binary-encounter-Bethe (BEB) theory on G0W0 levels//ωB97X-D3(BJ) run on gaseous LiCl, name: lithium chloride (remark: not checked against measurements) finished: E(σ_max) for electron-impact ionization = 54 eV
optB88-vdW//rev-vdW-DF2 run on Pt(CH3)2(CO)(a) → Pt(CH3)(CO)(a) + CH3(a) on the platinum (111) surface (remark: the same calculation in rev-vdW-DF2 missed its lab check) finished: barrier height from the adsorbed reactant to the transition state = 0.54 eV
PBEsol run on substitutional tantalum impurity at the Σ5 (210)[001] symmetric tilt grain boundary in face-centered cubic copper, 1 Ta atom per 0.14 nm² of GB, loaded normal to the GB at 0 K, lateral dimensions fixed, 30-site bicrystal, minimum width 3.6 Å, GB spacing 12 Å, strain relative to the clean bicrystal length, tension positive finished: axial stress at an applied strain of 18% = 20.6 GPa, axial stress at an applied strain of 21% = 21.7 GPa, axial stress at an applied strain of 24% = 22.3 GPa, axial stress at an applied strain of 27% = 22.7 GPa, axial stress at an applied strain of 30% = 23.0 GPa
r²SCAN with HSE06 band edges run on tetragonal BaTiO3, lead atom occupying a barium lattice site, atoms exchanged with reservoirs of the pure elements (remark: the perfect host is probably unstable at 0 K; not checked against measurements) finished: defect formation energy with EF halfway between the VBM and CBM = 4.34 eV, favoured charge state with the Fermi energy at the middle of the band gap = 0.00 e
RPBE//r²SCAN+rVV10 run on bare (001) face of GaAs with the β-type centered (4×4) reconstruction, reaction CCl4(g) → CCl3* + Cl* (dissociative adsorption) at the two atoms of one dimer (bare As and bare As), mid-block dimer, 1.28 nm² periodic cell (remark: r2SCAN+rVV10 missed its lab check on barriers; its electronic state is in doubt; the path was followed in a higher electronic state; the saddle may be that of another motion) finished: kinetic barrier, largest minimum-to-TS energy rise = 1.25 eV, ETS − E(separated reactants) = 1.48 eV, reverse barrier (largest rise from a minimum to a saddle) = 0.59 eV, energetic span δE, max(Ej − Ei) with state j after state i = 1.48 eV
HSE06 on r²SCAN geometries run on amorphous 1:4:1 indium-gallium-zinc oxide, O atom (bonded to 3 Ga; to 3 Ga and 1 Zn without the defect; 1.65 Å from the defect) at interstitial H (charge -1; as a hydroxyl; nearest metals Ga at 2.3 Å, Ga at 2.5 Å, Ga at 2.5 Å, Ga at 2.6 Å and Ga at 2.7 Å) (remark: such values missed their lab check; a learned potential made the glass; it may ionize in a larger cell; metals trap two of the electrons, and in HSE06 such forms are almost never as stable as charge +1) finished: nuclear quadrupole coupling constant C_Q of ¹⁷O = 3.97 MHz
HSE06 on r²SCAN geometries run on indium gallium oxide (amorphous, 2 In per 1 Ga), O atom (bonded to 3 In and 1 Ga; 2.97 Å from the defect) at an O vacancy (charge +2; the missing O was bonded to 2 In and 1 Ga; nearest metals Ga at 2.0 Å, In at 2.0 Å, In at 2.5 Å, In at 3.4 Å and In at 3.4 Å) (remark: such values missed their lab check; a learned potential made the glass) finished: nuclear quadrupole coupling constant C_Q of ¹⁷O = 2.61 MHz
r²SCAN+rVV10 run on amorphous InGaZnO4 with 6.9 OH per nm², band of the O-H stretch of weakly hydrogen-bonded OH bonded to Ga and In (one mode per cell) at the reacting site before the step O-H* + O-Si(SiCl3)Cl2* → (O)2Si(SiCl3)Cl* + HCl (earlier: Si2Cl6 binds at O-H and loses Cl as HCl; SiCl3 = trichlorosilyl), 1.2 nm² cell (remark: one small patch, and a learned potential made the glass) finished: mean bond distance of the stretching bonds = 0.967 angstrom, longitudinal interatomic force constant (Cartesian IFC) of the bond = 47.2 eV/Å², hydrogen-bonded H···Cl separation = 2.52 angstrom